First-principles data

crystal  space group  case  functional  remark  common logarithm of the vacancy content per matrix atom that puts half of the B in B–vacancy complexes at 100 °C  common logarithm of the vacancy content per matrix atom that puts half of the B in B–vacancy complexes at 400 °C  common logarithm of the vacancy content per matrix atom that puts half of the B in B–vacancy complexes at 800 °C
V2AlC  P6_3/mmc  B bound to the Al vacancy  PBEsol on rescaled r²SCAN geometries  not checked against measurements  -38.4  -22.0  -14.5
TiAlN2  I41/amd  B trapped at a vacancy of Al  RPBE on rescaled r²SCAN geometries  not checked against measurements; the lone vacancy reconstructs, with one Ti atom moved from its own site to a site of Al  -49.6  -27.5  -17.3
Ta4N5  I4/m  B trapped at a vacancy of Ta  r2SCAN meta-GGA  not checked against measurements  -28.3  -15.8  -10.1
TiSi2  Cmcm  B bound to the Si vacancy, the lowest of the inequivalent Si sites  RPBE on rescaled r²SCAN geometries  not checked against measurements  -34.7  -19.7  -12.8